Relaxed structures from a DFT study of a Si vacancy near the interface of pseudomorphic Ge on Si(001)

They can include metastable forms and reference structures, such as a clean host or a free molecule. Learned potentials proposed many of the starting structures, and made any amorphous part.

A periodic cell (Ge120Si119, charge -2), relaxed in HSE06:
239
Lattice="12.174 0 0 0 12.174 0 0 0 33.8162" pbc="T T T"
Ge 7.948 0.635 0.659
Ge 11.588 1.836 0.673
Ge 3.068 3.058 0.676
Ge 6.734 4.28 0.667
Ge 10.378 5.492 0.674
Ge 1.854 6.706 0.672
Ge 5.516 7.925 0.659
Ge 9.163 9.141 0.671
Ge 0.639 10.356 0.67
Ge 4.305 11.573 0.655
Ge 0.019 0.006 2.141
Ge 3.679 1.221 2.132
Ge 7.326 2.448 2.139
Ge 10.975 3.661 2.144
Ge 2.453 4.88 2.147
Ge 6.111 6.1 2.138
Ge 9.759 7.314 2.145
Ge 1.238 8.529 2.144
Ge 4.897 9.747 2.134
Ge 8.547 10.974 2.131
Ge 1.848 0.614 3.601
Ge 5.496 1.836 3.603
Ge 9.148 3.051 3.609
Ge 0.625 4.267 3.61
Ge 4.281 5.489 3.605
Ge 7.931 6.705 3.61
Ge 11.584 7.92 3.61
Ge 3.067 9.139 3.602
Ge 6.718 10.361 3.601
Ge 10.366 11.571 3.607
Ge 6.096 0.007 5.072
Ge 9.748 1.22 5.076
Ge 1.228 2.435 5.073
Ge 4.878 3.658 5.073
Ge 8.529 4.874 5.077
Ge 0.008 6.09 5.078
Ge 3.663 7.311 5.074
Ge 7.315 8.531 5.073
Ge 10.965 9.743 5.077
Ge 2.445 10.96 5.073
Ge 7.919 0.611 6.543
Ge 11.573 1.827 6.542
Ge 3.049 3.047 6.542
Ge 6.701 4.263 6.543
Ge 10.353 5.481 6.545
Ge 1.833 6.699 6.542
Ge 5.486 7.919 6.542
Ge 9.137 9.133 6.545
Ge 0.616 10.351 6.542
Ge 4.268 11.57 6.541
Ge 3.648 1.218 8.011
Ge 7.301 2.434 8.012
Ge 10.953 3.65 8.012
Ge 2.431 4.87 8.011
Ge 6.083 6.088 8.01
Ge 9.735 7.303 8.014
Ge 1.214 8.521 8.011
Ge 4.867 9.741 8.011
Ge 8.517 10.956 8.013
Ge 12.171 12.173 8.012
Ge 1.819 0.609 9.48
Ge 5.472 1.824 9.48
Ge 9.124 3.041 9.48
Ge 0.601 4.26 9.479
Ge 4.255 5.477 9.478
Ge 7.906 6.692 9.481
Ge 11.559 7.912 9.48
Ge 3.038 9.13 9.478
Ge 6.689 10.345 9.481
Ge 10.342 11.563 9.48
Ge 9.723 1.212 10.95
Ge 1.2 2.432 10.949
Ge 4.854 3.648 10.948
Ge 12.156 6.082 10.95
Ge 3.636 7.3 10.947
Ge 10.939 9.733 10.95
Ge 2.42 10.952 10.947
Ge 6.072 12.169 10.948
Ge 8.505 4.863 10.95
Ge 7.286 8.514 10.95
Ge 7.895 0.601 12.418
Ge 11.544 1.823 12.418
Ge 3.024 3.038 12.415
Ge 6.676 4.252 12.419
Ge 10.327 5.473 12.419
Ge 1.808 6.69 12.415
Ge 5.458 7.901 12.418
Ge 9.109 9.122 12.417
Ge 0.591 10.343 12.413
Ge 4.243 11.559 12.415
Ge 3.625 1.208 13.882
Ge 7.277 2.423 13.888
Ge 10.924 3.645 13.891
Ge 2.407 4.862 13.884
Ge 6.054 6.072 13.891
Ge 9.706 7.294 13.889
Ge 1.188 8.513 13.882
Ge 4.842 9.728 13.882
Ge 8.491 10.944 13.886
Ge 12.148 12.166 13.882
Ge 1.798 0.598 15.348
Ge 11.534 7.904 15.348
Ge 3.013 9.119 15.346
Ge 10.319 11.553 15.345
Ge 5.447 1.81 15.352
Ge 9.094 3.038 15.359
Ge 0.579 4.253 15.351
Ge 4.226 5.459 15.36
Ge 7.875 6.686 15.357
Ge 6.662 10.333 15.353
Ge 9.704 1.201 16.815
Ge 1.184 2.423 16.818
Ge 4.824 3.624 16.832
Ge 8.467 4.86 16.836
Ge 12.133 6.076 16.821
Ge 3.61 7.292 16.82
Ge 7.256 8.508 16.832
Ge 10.918 9.726 16.819
Ge 2.394 10.941 16.818
Ge 6.039 12.153 16.825
Si 7.871 0.592 18.217
Si 11.532 1.81 18.22
Si 3.001 3.006 18.25
Si 10.302 5.47 18.23
Si 1.784 6.684 18.23
Si 5.422 7.902 18.244
Si 9.09 9.117 18.227
Si 0.571 10.328 18.229
Si 4.211 11.54 18.24
Si 6.632 4.256 18.251
Si 3.585 1.165 19.621
Si 7.257 2.412 19.576
Si 10.918 3.635 19.57
Si 2.398 4.852 19.578
Si 6.003 6.083 19.619
Si 9.695 7.295 19.591
Si 1.168 8.503 19.595
Si 4.795 9.717 19.613
Si 8.474 10.945 19.578
Si 12.136 12.158 19.579
Si 5.432 1.799 20.941
Si 9.087 3.029 20.925
Si 0.575 4.242 20.921
Si 7.854 6.691 20.942
Si 6.643 10.333 20.935
Si 10.309 11.553 20.925
Si 1.761 0.522 21.006
Si 4.161 5.498 21.003
Si 11.519 7.896 20.959
Si 2.968 9.101 20.997
Si 9.702 1.206 22.282
Si 1.186 2.416 22.279
Si 4.834 3.64 22.285
Si 8.49 4.859 22.279
Si 12.159 6.054 22.294
Si 7.225 8.512 22.304
Si 10.907 9.745 22.299
Si 6.021 12.142 22.308
Si 3.472 7.294 22.427
Si 2.282 10.842 22.431
Si 7.874 0.586 23.638
Si 11.536 1.829 23.633
Si 3.022 3.022 23.634
Si 6.67 4.26 23.63
Si 10.314 5.497 23.617
Si 9.083 9.098 23.622
Si 5.39 7.905 23.66
Si 4.184 11.505 23.666
Si 1.592 6.773 23.865
Si 0.45 10.136 23.87
Si 3.626 1.196 24.99
Si 7.301 2.436 24.98
Si 10.974 3.68 24.972
Si 2.444 4.869 24.961
Si 6.153 6.115 24.987
Si 10.033 7.41 24.963
Si 8.482 10.929 24.987
Si 12.129 12.162 24.966
Si 4.691 9.671 25.056
Si 0.298 8.216 25.653
Si 1.799 0.579 26.336
Si 5.472 1.823 26.328
Si 9.147 3.063 26.318
Si 0.645 4.271 26.341
Si 4.292 5.504 26.321
Si 8.084 6.762 26.252
Si 2.742 9.023 26.344
Si 6.621 10.318 26.32
Si 10.329 11.565 26.346
Si 0.149 6.296 27.438
Si 11.181 9.66 27.442
Si 8.589 4.928 27.642
Si 7.383 8.528 27.648
Si 9.751 1.237 27.674
Si 1.237 2.429 27.675
Si 4.899 3.673 27.67
Si 3.69 7.335 27.685
Si 2.459 10.935 27.69
Si 6.103 12.173 27.677
Si 10.49 5.59 28.878
Si 9.301 9.14 28.881
Si 7.939 0.619 29.023
Si 11.586 1.843 29.029
Si 3.071 3.053 29.026
Si 6.752 4.291 29
Si 1.866 6.689 29.008
Si 5.548 7.921 29.004
Si 0.614 10.378 29.014
Si 4.283 11.574 29.029
Si 11.011 3.736 30.302
Si 9.804 7.332 30.31
Si 1.253 8.536 30.349
Si 8.611 10.935 30.305
Si 0.024 0.017 30.386
Si 3.685 1.23 30.383
Si 7.34 2.46 30.367
Si 2.464 4.881 30.382
Si 6.13 6.1 30.373
Si 4.919 9.742 30.366
Si 1.855 0.624 31.737
Si 5.516 1.848 31.732
Si 9.188 3.093 31.687
Si 0.636 4.275 31.729
Si 4.298 5.488 31.73
Si 7.977 6.716 31.695
Si 11.604 7.929 31.713
Si 3.078 9.137 31.717
Si 6.769 10.35 31.689
Si 10.375 11.58 31.73
Si 6.141 0.003 33.057
Si 9.771 1.253 33.058
Si 1.24 2.449 33.087
Si 4.901 3.667 33.091
Si 8.562 4.893 33.068
Si 0.028 6.105 33.079
Si 3.683 7.316 33.08
Si 7.35 8.53 33.064
Si 10.988 9.749 33.078
Si 2.47 10.963 33.078

A periodic cell (Ge120Si119, charge -1, net moment 1 μB), relaxed in HSE06:
239
Lattice="12.174 0 0 0 12.174 0 0 0 33.8162" pbc="T T T"
Ge 7.885 0.591 0.665
Ge 11.554 1.817 0.675
Ge 3.029 3.037 0.673
Ge 6.664 4.235 0.658
Ge 10.314 5.478 0.658
Ge 1.808 6.691 0.676
Ge 5.453 7.906 0.674
Ge 9.102 9.122 0.659
Ge 0.592 10.341 0.676
Ge 4.238 11.554 0.676
Ge 3.641 1.212 2.144
Ge 7.289 2.423 2.138
Ge 10.938 3.652 2.132
Ge 2.423 4.865 2.143
Ge 6.066 6.07 2.131
Ge 9.718 7.301 2.136
Ge 1.204 8.518 2.147
Ge 4.856 9.732 2.148
Ge 8.505 10.946 2.139
Ge 12.165 12.168 2.147
Ge 1.817 0.606 3.612
Ge 5.468 1.82 3.609
Ge 9.119 3.036 3.601
Ge 0.593 4.259 3.601
Ge 4.249 5.473 3.61
Ge 7.895 6.684 3.599
Ge 11.548 7.909 3.604
Ge 3.031 9.127 3.613
Ge 6.685 10.341 3.61
Ge 10.335 11.559 3.604
Ge 9.735 1.214 5.072
Ge 1.21 2.437 5.074
Ge 4.866 3.65 5.077
Ge 8.517 4.864 5.071
Ge 12.167 6.086 5.073
Ge 3.648 7.302 5.078
Ge 7.298 8.513 5.073
Ge 10.95 9.737 5.074
Ge 2.431 10.956 5.08
Ge 6.084 12.171 5.077
Ge 7.912 0.608 6.542
Ge 11.562 1.825 6.541
Ge 3.039 3.044 6.542
Ge 6.694 4.26 6.543
Ge 10.344 5.476 6.54
Ge 1.821 6.695 6.542
Ge 5.476 7.912 6.545
Ge 9.126 9.126 6.54
Ge 0.605 10.347 6.542
Ge 4.26 11.565 6.545
Ge 0.004 0.002 8.011
Ge 3.657 1.221 8.011
Ge 7.31 2.436 8.011
Ge 10.961 3.653 8.01
Ge 2.439 4.872 8.011
Ge 6.093 6.088 8.012
Ge 9.744 7.304 8.01
Ge 1.222 8.524 8.011
Ge 4.875 9.741 8.013
Ge 8.526 10.956 8.009
Ge 1.833 0.611 9.478
Ge 5.486 1.83 9.479
Ge 9.137 3.046 9.479
Ge 0.616 4.262 9.478
Ge 4.268 5.481 9.479
Ge 7.921 6.699 9.48
Ge 11.571 7.915 9.477
Ge 3.05 9.133 9.479
Ge 6.703 10.352 9.48
Ge 10.354 11.568 9.477
Ge 6.103 0.007 10.948
Ge 9.753 1.223 10.947
Ge 1.232 2.439 10.948
Ge 4.885 3.658 10.948
Ge 8.536 4.875 10.947
Ge 0.013 6.092 10.945
Ge 3.667 7.31 10.947
Ge 7.32 8.529 10.949
Ge 10.971 9.745 10.945
Ge 2.451 10.963 10.947
Ge 7.93 0.618 12.417
Ge 11.581 1.833 12.414
Ge 3.062 3.047 12.416
Ge 6.712 4.268 12.416
Ge 10.363 5.485 12.414
Ge 1.842 6.702 12.411
Ge 5.496 7.92 12.415
Ge 9.148 9.142 12.416
Ge 0.625 10.355 12.412
Ge 4.279 11.572 12.415
Ge 0.025 0.01 13.882
Ge 3.68 1.225 13.887
Ge 7.328 2.446 13.887
Ge 10.978 3.662 13.883
Ge 2.456 4.878 13.879
Ge 6.111 6.097 13.884
Ge 9.762 7.315 13.88
Ge 1.241 8.531 13.878
Ge 4.897 9.749 13.884
Ge 8.55 10.971 13.888
Ge 1.851 0.618 15.348
Ge 0.633 4.271 15.346
Ge 4.283 5.487 15.344
Ge 7.94 6.709 15.349
Ge 11.59 7.925 15.343
Ge 3.069 9.14 15.343
Ge 5.509 1.832 15.356
Ge 9.155 3.058 15.354
Ge 6.726 10.358 15.351
Ge 10.378 11.584 15.356
Ge 6.131 0.008 16.83
Ge 9.779 1.242 16.831
Ge 1.247 2.448 16.818
Ge 4.895 3.665 16.817
Ge 8.555 4.89 16.824
Ge 0.033 6.103 16.813
Ge 3.683 7.317 16.813
Ge 7.342 8.535 16.825
Ge 10.991 9.752 16.817
Ge 2.469 10.967 16.815
Si 7.965 0.613 18.243
Si 11.605 1.858 18.246
Si 3.07 3.056 18.229
Si 6.722 4.28 18.221
Si 10.388 5.502 18.23
Si 1.858 6.714 18.224
Si 5.509 7.927 18.223
Si 9.175 9.142 18.235
Si 0.644 10.359 18.225
Si 4.296 11.574 18.226
Si 0.035 0.012 19.579
Si 3.68 1.225 19.578
Si 7.341 2.454 19.571
Si 11.013 3.7 19.607
Si 2.468 4.891 19.581
Si 6.117 6.104 19.583
Si 9.799 7.325 19.599
Si 1.26 8.538 19.588
Si 4.903 9.749 19.585
Si 8.588 10.96 19.61
Si 1.854 0.613 20.941
Si 5.512 1.841 20.925
Si 9.168 3.068 20.927
Si 4.285 5.504 20.944
Si 7.956 6.71 20.929
Si 6.737 10.355 20.94
Si 0.665 4.335 20.989
Si 11.628 7.936 20.977
Si 3.081 9.146 20.956
Si 10.429 11.551 20.985
Si 6.114 0.011 22.284
Si 9.766 1.233 22.273
Si 1.242 2.452 22.276
Si 4.9 3.667 22.281
Si 8.573 4.894 22.292
Si 3.678 7.32 22.326
Si 7.365 8.532 22.295
Si 2.448 10.963 22.318
Si 0.118 6.183 22.403
Si 11.095 9.742 22.39
Si 7.939 0.618 23.628
Si 11.578 1.851 23.623
Si 3.065 3.053 23.626
Si 6.732 4.276 23.632
Si 5.525 7.919 23.641
Si 9.199 9.141 23.647
Si 4.28 11.573 23.64
Si 10.407 5.516 23.65
Si 0.769 10.289 23.839
Si 1.931 6.872 23.855
Si 0.005 0.029 24.97
Si 3.643 1.223 24.986
Si 7.316 2.439 24.982
Si 10.978 3.669 24.989
Si 2.476 4.879 24.982
Si 6.13 6.091 24.998
Si 9.86 7.348 25.018
Si 4.876 9.733 24.967
Si 8.538 10.962 24.977
Si 1.703 8.723 25.569
Si 1.803 0.625 26.342
Si 5.48 1.814 26.324
Si 9.14 3.049 26.333
Si 0.629 4.284 26.337
Si 7.978 6.717 26.333
Si 6.694 10.338 26.313
Si 10.358 11.57 26.335
Si 4.286 5.467 26.352
Si 11.716 7.975 26.394
Si 3.455 7.398 27.388
Si 2.289 10.748 27.372
Si 9.718 1.212 27.684
Si 1.201 2.45 27.687
Si 4.869 3.629 27.684
Si 8.515 4.868 27.687
Si 12.161 6.085 27.713
Si 7.26 8.511 27.673
Si 10.914 9.739 27.713
Si 6.045 12.141 27.664
Si 5.314 7.912 28.869
Si 4.124 11.439 28.85
Si 7.873 0.595 29.024
Si 11.546 1.823 29.037
Si 3.031 3.029 29.032
Si 6.679 4.255 29.032
Si 10.329 5.468 29.046
Si 1.851 6.687 28.989
Si 9.075 9.122 29.039
Si 0.6 10.353 28.993
Si 3.604 1.124 30.288
Si 6.008 6.118 30.301
Si 1.201 8.51 30.343
Si 4.81 9.713 30.302
Si 7.28 2.422 30.383
Si 10.934 3.642 30.397
Si 2.424 4.867 30.375
Si 9.709 7.301 30.387
Si 8.488 10.953 30.388
Si 12.161 12.161 30.375
Si 1.811 0.594 31.724
Si 5.426 1.774 31.683
Si 9.104 3.03 31.746
Si 0.596 4.257 31.736
Si 4.244 5.471 31.725
Si 7.847 6.699 31.695
Si 11.554 7.91 31.722
Si 3.017 9.117 31.712
Si 6.635 10.331 31.696
Si 10.328 11.556 31.732
Si 9.722 1.204 33.093
Si 1.207 2.425 33.081
Si 4.841 3.619 33.051
Si 8.476 4.874 33.065
Si 12.154 6.084 33.084
Si 3.63 7.298 33.079
Si 7.264 8.518 33.067
Si 10.94 9.73 33.084
Si 2.417 10.941 33.079
Si 6.053 12.153 33.069
